[r²SCAN] intermetallic TiVCo in Amm2: interband ε2 (3 eV) = 23, interband ε2 (5 eV) = 9.6
[r²SCAN+rVV10] TmTe₃ (thulium telluride) in Cmcm: interband ε2 (3 eV) = 7.2, interband ε2 (5 eV) = 12
[r²SCAN] intermetallic UFeGa in P6̄2m: interband ε2 (3 eV) = 15, interband ε2 (5 eV) = 11
[r²SCAN] intermetallic HfRuIrIn in F4̄3m: interband ε2 (0.5 eV) = 22, interband ε2 (0.75 eV) = 16, interband ε2 (1 eV) = 22, interband ε2 (1.25 eV) = 27, interband ε2 (1.5 eV) = 29, interband ε2 (2 eV) = 24
[r²SCAN] MnIr3 in Pm-3m: interband ε2 (3 eV) = 22, interband ε2 (5 eV) = 7.4
[r²SCAN] intermetallic ZnIn₆Sn in C2/m: interband ε2 (0.5 eV) = 182, interband ε2 (0.75 eV) = 73, interband ε2 (1 eV) = 45, interband ε2 (1.25 eV) = 44, interband ε2 (1.5 eV) = 43, interband ε2 (2 eV) = 18
[r²SCAN] intermetallic NbZnGa in Amm2: interband ε2 (3 eV) = 17, interband ε2 (5 eV) = 15
[r²SCAN+rVV10] Rb₂Cu₂ZrSe₄ (rubidium copper zirconium selenide) in C2/m: interband ε2 (3 eV) = 3.6, interband ε2 (5 eV) = 6.6
[r²SCAN] intermetallic LaScMgGa in F4̄3m: interband ε2 (3 eV) = 16, interband ε2 (5 eV) = 4.2
[r²SCAN] Sc₂ZrSnN (scandium zirconium tin nitride) in P4/mmm: interband ε2 (0.5 eV) = 19, interband ε2 (0.75 eV) = 25, interband ε2 (1 eV) = 25, interband ε2 (1.25 eV) = 26, interband ε2 (1.5 eV) = 23, interband ε2 (2 eV) = 12
[r²SCAN] Rb in I4₁/amd: interband ε2 (3 eV) = 0.10, interband ε2 (5 eV) = 0.17
[r²SCAN] MnNiGa2 in P4/mmm: interband ε2 (3 eV) = 12, interband ε2 (5 eV) = 10